DFT results

ωB97M-V//PBE0-D3(BJ) gives gaseous MnBr an energy of the broken-symmetry quintet relative to the septet of 21.5 kJ/mol.